Simulation summary

compound & case & functional & remark & result \\
\hline
parallel CdI2-type ZnCl2-on-HfS2 bilayer in AbC BcA registry & bottom-up stacking notation, uppercase anions, strained into a commensurate 1×1 cell & optB86b-vdW & not checked against measurements & valence band maximum relative to the vacuum above -6.362 eV; conduction band minimum relative to the vacuum above -5.289 eV \\
monolayer NbOFCl in the NbOI2 structure, F on the upper side and Cl on the lower side & relaxed from a polar start & r2SCAN+rVV10 & not checked against measurements; another form is lower than the polar one & valence band maximum relative to the vacuum above (at 0.62 of the way from X to S) -6.679 eV; conduction band minimum relative to the vacuum above (at Y) -5.926 eV \\
BP–WSSe bilayer in AbA Ba stacking, with BP on the Se face of WSSe (S-W-Se from the bottom) & bottom-up stacking notation, uppercase anions, strained into a commensurate 1×1 cell & DFT (LDA) & not checked against measurements & valence band maximum relative to the vacuum above -5.285 eV; conduction band minimum relative to the vacuum above -4.503 eV \\
monolayer H-MoTe2 on a polar monolayer of CuBiP2S6 & √3×√3 on 1×1 cells, rotated by 30°, the polar layer strained to fit, the polar layer's dipole towards H-MoTe2, which lies on its side with the Cu & optB86b-vdW & not checked against measurements & valence band maximum relative to the vacuum above -5.045 eV; conduction band minimum relative to the vacuum above -3.885 eV \\
bilayer of GaSe-type Ga2SSe (Se-Ga-Ga-S from the bottom) on PtSe2 in AbC AbbA stacking & bottom-up stacking notation, uppercase anions, strained into a commensurate 1×1 cell & rev-vdW-DF2 & not checked against measurements & valence band maximum relative to the vacuum above -5.688 eV; conduction band minimum relative to the vacuum above -4.551 eV \\
two-layer SnSSe-on-GaSe stack in AbbA BcA order, S-Sn-Se from the bottom within SnSSe & bottom-up stacking notation, uppercase anions, strained into a commensurate 1×1 cell & optB86b-vdW & not checked against measurements & valence band maximum relative to the vacuum above -5.716 eV; conduction band minimum relative to the vacuum above -5.265 eV \\
bilayer of PtSSe (Se-Pt-S from the bottom) on HfS2 in AbC BaC stacking & bottom-up stacking notation, uppercase anions, strained into a commensurate 1×1 cell & r2SCAN+rVV10 & not checked against measurements & valence band maximum relative to the vacuum above (at 0.41 of the way from Γ to K) -6.663 eV; share of the valence band maximum on layer 1 from the bottom 2 %; share of the valence band maximum on layer 2 from the bottom 98 %; conduction band minimum relative to the vacuum above (at M) -5.964 eV; share of the conduction band minimum on layer 1 from the bottom 99 %; share of the conduction band minimum on layer 2 from the bottom 1 % \\
Te-In-In-Se-Se-In-In-Te (bottom to top) In2SeTe bilayer of GaSe-type layers in AbbA CbbC stacking & site order: bottom to top, uppercase = anion & rev-vdW-DF2 & not checked against measurements & valence band maximum relative to the vacuum above -5.344 eV; conduction band minimum relative to the vacuum above -4.650 eV \\
bilayer of α-In2Se3-type Ga2Te3 (fourfold side down) on α-In2Se3-type Ga2Te3 (fourfold side up) in AcBbA BaAcB stacking & site order: bottom to top, uppercase = anion & HSE06 on r2SCAN+rVV10 geometries & not checked against measurements; a layer's own planes slip at some shifts, so it may keep its form only by symmetry & valence band maximum relative to the vacuum above (at 0.30 of the way from Γ to M) -5.551 eV; share of the valence band maximum on layer 1 from the bottom 50 %; share of the valence band maximum on layer 2 from the bottom 50 %; conduction band minimum relative to the vacuum above (at 0.96 of the way from Γ to M) -4.854 eV; share of the conduction band minimum on layer 1 from the bottom 50 %; share of the conduction band minimum on layer 2 from the bottom 50 % \\
an NbOI2-type monolayer of HfOF2 & relaxed from a polar start & r2SCAN+rVV10 & not checked against measurements; it has no polar well; another form is lower than the polar one & valence band maximum relative to the vacuum above (at Γ) -7.061 eV; conduction band minimum relative to the vacuum above (at Γ) -2.861 eV \\
bilayer of GaSe-type GaInS2 (S-Ga-In-S from the bottom) in AbbA CaaC stacking & site order: bottom to top, uppercase = anion & optB86b-vdW & not checked against measurements & valence band maximum relative to the vacuum above -6.537 eV; conduction band minimum relative to the vacuum above -5.136 eV \\
a bilayer of GaSe-type GaInS2 (S-Ga-In-S from the bottom) on PtSe2 in AbC AccA stacking & sites lettered from the bottom, anions in capitals, strained to a common lattice & rev-vdW-DF2 & not checked against measurements & valence band maximum relative to the vacuum above -5.989 eV; conduction band minimum relative to the vacuum above -4.755 eV \\